RbCaH3 (space group Pm-3m)
functional: evGW0
computed band gap: 6.7 eV

La₂SnSbTe₂ (space group P4̄m2, No. 115)
functional: r²SCAN
cell volume per atom: 32 Å3/atom

KLiBe₂F₆ (space group C2/c, No. 15)
functional: r2SCAN+rVV10
formation energy per atom: -3.4 eV atom⁻¹

zirconium germanate (space group Cmmm, No. 65)
functional: r²SCAN
net spin moment: 0.0 μB/atom

InSn₂SbO₈ (space group C2/m, No. 12), gap: HSE06, wavelength: 589, thickness: 500
functional: r²SCAN
computed Kane energy at the minimum direct band gap: 0.00 eV

Mg₂Tl (space group I4₁/amd, No. 141)
functional: r²SCAN
solar absorptivity of a planar surface: 16 %
plasmonic figure of merit −ε′/ε″ at 300 nm: 3.24
reflectance at 300 nm: 83 %
T_vis (daylight, 10 nm thick film): 17 %

TiWMoC₃ (space group R3m, No. 160)
functional: GGA-PBEsol
electrical resistivity at 300 K: 34 uOhm cm

Ra₂BiTaO₆ (space group I4/m, No. 87)
functional: r²SCAN
mean longitudinal optical phonon energy ħω_LO: 67 meV
ε∞ (polaron model input): 5.15
static dielectric constant used in the polaron calculation: 143.6